Simulation summary

Compound & Symmetry & Case & Theory & Remark & Result & measured \\
\hline
WNi$_{5}$Al$_{4}$ & P4/mmm, No. 123 & - & PBEsol & - & density of states within about 0.2 eV of the Fermi level 0.590 states/eV per atom; shear modulus (Hill average) 88.29 GPa; Young's modulus (Hill average) 229.9 GPa; elastic constant C11 274.2 GPa; elastic constant C12 145.7 GPa; elastic constant C13 168.2 GPa & - \\
Hf$_{2}$Ir$_{2}$Co$_{2}$InGa & P$\bar{4}$m2, No. 115 & (001) plane strained biaxially by +2% & r²SCAN & - & density of states within about 0.2 eV of the Fermi level 0.591 states/eV per atom; mean in-plane stress, positive in tension 6.854 GPa & - \\
MnFeCo2Ni4 & Pmm2 & -3% biaxial strain in the (001) plane & revTPSS & - & density of states within about 0.2 eV of the Fermi level 0.818 states/eV per atom; spin polarisation near the Fermi level -42.89 %; largest spin moment on one atom 3.212 μB & - \\
BaBi2Se6 & P-31m & - & r²SCAN & doubtful & density of states within about 0.2 eV of the Fermi level 0.337 states/eV per atom & - \\
Ni$_{3}$Cu$_{2}$Ga & Cmmm, No. 65 & +3% [001] uniaxial strain, lateral dimensions fixed & LDA & - & density of states within about 0.2 eV of the Fermi level 0.614 states/eV per atom & - \\
PtPdGe$_{2}$ & Pmn2$_{1}$, No. 31 & - & HLE17 & - & density of states within about 0.2 eV of the Fermi level 0.282 states/eV per atom & - \\
Nb$_{4}$RhCu & Cmmm, No. 65 & - & r2SCAN-L & - & density of states within about 0.2 eV of the Fermi level 1.089 states/eV per atom & - \\
Pd$_{3}$Se$_{2}$ & Cmcm, No. 63 & - & vdW-DF3-opt2 & - & density of states within about 0.2 eV of the Fermi level 0.614 states/eV per atom & - \\
CrIrTe & Cmcm, No. 63 & - & r2SCAN+rVV10 & - & density of states within about 0.2 eV of the Fermi level 0.354 states/eV per atom & - \\
Mo$_{3}$Ge & Pm$\bar{3}$m, No. 221 & - & PBEsol & - & density of states within about 0.2 eV of the Fermi level 0.906 states/eV per atom; mean Fermi velocity 4.091 10⁵ m/s & - \\
Si$_{7}$C & Pm, No. 6 & at 10 GPa & PBEsol & - & density of states within about 0.2 eV of the Fermi level 0.135 states/eV per atom & - \\
Mo2WIr3AlGe2 & Pm & - & optPBE-vdW & - & density of states within about 0.2 eV of the Fermi level 1.006 states/eV per atom & - \\
PtCo$_{2}$PdNi$_{4}$ & Pmmm, No. 47 & - & LDA & - & density of states within about 0.2 eV of the Fermi level 1.417 states/eV per atom; spin polarisation near the Fermi level -71.18 %; largest spin moment on one atom 1.682 μB & - \\
TaWV$_{2}$C$_{4}$ & C2/m, No. 12 & keeping the ZrWV$_{2}$C$_{4}$ lattice & HSE06 & - & density of states within about 0.2 eV of the Fermi level 0.313 states/eV per atom & - \\
Mg2Y3Sn & P-3m1 & +2.4% biaxial strain in the (0001) plane & HSE06 & - & density of states within about 0.2 eV of the Fermi level 0.465 states/eV per atom & - \\
ordered Sn$_{0.5}$Si$_{0.5}$C & Pmm2, No. 25 & - & r2SCAN+rVV10 & - & density of states within about 0.2 eV of the Fermi level 0.303 states/eV per atom; mean Fermi velocity 6.537 10⁵ m/s & - \\
Au$_{3}$SO$_{4}$F & P$\bar{4}$3m, No. 215 & - & r²SCAN & - & density of states within about 0.2 eV of the Fermi level 0.362 states/eV per atom & - \\
Hf$_{3}$Zr$_{3}$PtPd & R3, No. 146 & - & r²SCAN & - & density of states within about 0.2 eV of the Fermi level 1.076 states/eV per atom; shear modulus (Hill average) 30.00 GPa; Young's modulus (Hill average) 83.81 GPa; elastic constant C11 173.4 GPa; elastic constant C12 109.6 GPa; elastic constant C13 123.5 GPa & - \\
Ti$_{3}$Pd$_{2}$PtIn$_{3}$ & P$\bar{6}$2m, No. 189 & +3.6% [0001] uniaxial strain, lateral dimensions fixed & HISS & - & density of states within about 0.2 eV of the Fermi level 0.267 states/eV per atom; spin polarisation near the Fermi level -72.22 %; largest spin moment on one atom 1.093 μB & - \\
MnCo$_{2}$Ge & Fm$\bar{3}$m, No. 225 & (111) plane strained biaxially by +1% & r²SCAN & - & density of states within about 0.2 eV of the Fermi level 0.333 states/eV per atom; mean Fermi velocity 5.263 10⁵ m/s; spin polarisation near the Fermi level 73.23 %; largest spin moment on one atom 3.278 μB; energy relative to the unstrained cell 3.015 meV/atom; mean in-plane stress, positive in tension 4.287 GPa & unstrained MnCo2Ge (Fm-3m): ordered moment = 3.61 μB (for Mn, spin moment, neutron scattering) \\
YHgSTe & R$\bar{3}$m, No. 166 & - & TASK & - & density of states within about 0.2 eV of the Fermi level 0.623 states/eV per atom & - \\
Hg4SSeTe2 & C2/m & - & r²SCAN & - & density of states within about 0.2 eV of the Fermi level 0.536 states/eV per atom & - \\
CaCu6As2 & P4/mmm & +2.25% shear strain between [110] and [001] & PBEsol & - & density of states within about 0.2 eV of the Fermi level 0.314 states/eV per atom; energy relative to the unstrained cell 0.834 meV/atom; shear stress 0.769 GPa & - \\
Ru$_{2}$AgNiAl$_{4}$ & P4mm, No. 99 & - & HSEsol & - & density of states within about 0.2 eV of the Fermi level 0.279 states/eV per atom & - \\